compound; symmetry; case; functional; remark; result
amorphous In-Ga-Zn-O (In:Ga:Zn = 3:1:1); -; "O atom (bonded to 2 In, 1 Ga and 1 Zn; 3.71 Å from the defect) at interstitial H (charge -1; as a hydroxyl; nearest metals Zn at 2.4 Å, Zn at 2.7 Å, In at 2.7 Å, In at 2.9 Å and In at 2.9 Å)"; r²SCAN; "such values missed their lab check; a learned potential made the glass; metals trap two of the electrons, and in HSE06 such forms are almost never as stable as charge +1; includes a lasting rearrangement of the glass"; "¹⁷O QCC (C_Q) 2.56 MHz; η (EFG) 0.15"
gas-phase reaction Hf(CH3O)(MeCp)2(CH3) + cyclo[OSiH2OSiH2] → Hf(OSiH2OSiH2(cyclo[C(CH3)CHCHCHCH]))(CH3O)(MeCp)(CH3); -; "second reactant: a molecular model of a siloxane ring of two Si; surface modeled: silica"; transition-state theory with Eckart tunneling on ωB97M-V//ωB97X-D3(BJ); not checked against measurements; "log10 of the high-pressure-limit rate constant (cm³ molecule⁻¹ s⁻¹) at 100 °C -24.9; log10 of the high-pressure-limit rate constant (cm³ molecule⁻¹ s⁻¹) at 200 °C -22.9; log10 of the high-pressure-limit rate constant (cm³ molecule⁻¹ s⁻¹) at 300 °C -21.5; log10 of the high-pressure-limit rate constant (cm³ molecule⁻¹ s⁻¹) at 400 °C -20.6"
ZnInGaO4; R3m; Co on In's site; r2SCAN with HSE06 band edges; "a further charge may be stable; this method missed its lab check"; "most positive stable charge state 1 e; lowest thermodynamically stable charge state -1 e"
CHOH(ads) on Cl-precovered Ru(0001) with an Cl areal density of 5.9 × 10^14 cm⁻²; -; periodic surface cell of 1.02 square nanometres; RPBE//rev-vdW-DF2; "the same calculation in rev-vdW-DF2 missed its lab check on clean surfaces; an adsorbed state may be short-lived"; "E_form (ref. CH4(g), H2O(g), H2(g)) 2.33 eV; adsorption energy difference from the bare surface (positive if weaker) 0.35 eV"
rutile titania; P42/mnm, tetragonal; vacant titanium site, spin-polarized, total moment 0 μB at charge state -2 and 1 μB at charge state -3, not the lowest-energy structure but a metastable one at charge state -3; r2SCAN + one-dimensional multiphonon theory with HSE06 coupling; "one charge is never the lowest (negative U); one charge would lose its carrier to a band; depends on the cell's size; such values missed their lab check badly, and real capture can be far faster"; σn(T = 300 K) for direct multiphonon capture of an electron at a defect of charge -2 1.2e-16 cm²
amorphous In-Ga-Zn-O (In:Ga:Zn = 2:1:1); -; "O atom (bonded to 3 Ga; 3.51 Å from the defect) at an O vacancy (charge +2; the missing O was bonded to 2 Ga and 1 Zn; nearest metals Ga at 1.8 Å, Zn at 1.9 Å, Ga at 2.7 Å, Ga at 2.7 Å and Ga at 3.4 Å)"; r²SCAN; "not checked against measurements; a learned potential made the glass; without the cell's charged background, about 0.2 eV higher per unit of positive charge; with the core hole its sign may differ"; "initial-state contribution to the O 1s binding energy shift from the average over O atoms in the defect-free film 0.32 eV; ΔEB(O 1s, initial state) with respect to the same site in the defect-free cell -0.12 eV"
4H-silicon carbide; -; chlorine substitutional on carbon adjacent to carbon on the silicon site, 4H polytype, charge +2, spin 1/2, on the hexagonal site of Si and the quasi-cubic site of C, about Cs symmetry, nucleus: Si with 4 C at 1.88 to 1.94 Å, 3.06 Å from the atom with the most spin, mean of 2 alike; r2SCAN on HSE06 geometries; -; net unpaired spin inside the atomic Voronoi polyhedron 0.019 electrons
amorphous In-Ga-Zn-O (In:Ga:Zn = 10:1:1); -; "In atom (with a share of the trapped electrons; neighbours O at 2.16, 2.18 and 2.19 Å; nearest metal In at 3.20 Å; 1.82 Å from the defect) at an O vacancy (charge 0; the missing O was bonded to 4 In; nearest metals In at 1.8 Å, In at 2.0 Å, In at 2.4 Å, In at 2.7 Å and In at 3.9 Å)"; HSE06 ΔSCF on r2SCAN geometries; "not checked against measurements; a learned potential made the glass"; In 3d binding energy relative to the average for indium in the defect-free film -0.31 eV
w-aluminum nitride; -; zinc substitutional on aluminum adjacent to a silicon substitutional on aluminum, charge state 0, C1 symmetry; PBEsol at r2SCAN's lattice; -; average distance between the defect Si atom and 4 neighboring N atoms 1.775 Å
borosilicate glass with four B to 15 Si (modelled as Si30B8O72); -; one N2 molecule, at one cell's bottleneck, in a ring of 9 Si, 1 B and 10 O atoms, centred 1.98 Å from the nearest atom of the undisturbed glass, closest contact N to B 2.50 Å; transition-state theory on r2SCAN+rVV10; "not checked against measurements; the glass is a bond-switching model; uncertain by an order of magnitude or more; a real film may be far more permeable"; "common logarithm of that cell's permeation coefficient in mol/(m s Pa) for a dilute gas at 200 °C -22.0; common logarithm of that cell's permeation coefficient in mol/(m s Pa) for a dilute gas at 400 °C -19.6; common logarithm of that cell's permeation coefficient in mol/(m s Pa) for a dilute gas at 900 °C -17.2"
F absorbed interstitially just under the Al-terminated NiAl(100) surface; -; adsorbate density 10.6 F nm⁻² (7/cell), lowest-energy subsurface position of the weakest-bound atom for depths down to 2.15 Å, remaining adsorbates on the surface; rev-vdW-DF2; -; "largest shift in a host atom's position caused by all fluorine atoms in the cell 1.66 Å; E_strain of the host lattice (whole cell, due to all F atoms) 1.68 eV"
V_O–N complex near the a-SiO2/a-InGaZnO4 interface; -; 3.3 Å from interface 1 on the amorphous InGaZnO4 side; r²SCAN; "one site in one model; shallow levels aren't counted; the passivant doesn't stay bonded at the defect; includes a wider rearrangement of the stack; a more oxidized form may be more stable"; most stable defect charge state with the Fermi energy at the amorphous InGaZnO4 valence-band edge 5 e
W substituting for Ru at the Σ9 (221)[1-10] symmetric tilt grain boundary in CsCl-type RuAl; -; 1.25 solute atoms per nm²; LAK + Landauer transport; "the same calculation in r2SCAN missed its lab check on pure metals' clean boundaries; may not be converged"; "increase in resistance-area product over the clean boundary 0.32 fΩ m²; area-specific resistance 1.22 fΩ m²; mean electron reflectivity 62.7 %; areal Landauer conductance 0.5133 ×10¹⁵ S/m²"
decomposition of TaCl5* to TaCl4* + Cl* over aluminum-terminated Al3Ta(110) with preadsorbed iodine (4.3 atoms/nm²); -; periodic surface cell of 1.4 square nanometres; harmonic transition-state theory on RPBE//rev-vdW-DF2; the reactant is unbound in this method, so this means little; "200 °C forward rate constant, log10(k/s⁻¹) -0.2; 300 °C forward rate constant, log10(k/s⁻¹) 2.1; 400 °C forward rate constant, log10(k/s⁻¹) 3.7"
rocksalt MgO with 2 Hf_Mg and 2 V_Mg per 16 f.u.; -; minimum-energy configuration among those sampled, fully optimized, C2/m symmetry, a ≤ b ≤ c in pseudocubic notation; r2SCAN+rVV10; this method missed its lab check; "soft-mode frequency along the a axis 368 1/cm; frequency of the b-polarised soft phonon 241 1/cm; frequency of the c-polarised soft phonon 241 1/cm; Δε_soft/ε_ion along a 0.12; ratio of the soft-mode dielectric strength to the ionic permittivity along b 0.21; fractional soft-mode contribution to ε_ion along c 0.21"
O vacancy occupied by a single H atom in amorphous In-Si-Zn-O (In:Si:Zn = 3:1:2); -; -; HISS; "a learned potential made the glass; not checked against measurements; some of its traps are shallow in r2SCAN, and may ionise in a larger cell; at some sites another trap is over 1 eV lower"; "σ[ε(+1/-1)], site-to-site 0.23 eV; transition energy E(+1/-1), standard deviation over sites, after any downhill jump in each charge state 0.19 eV"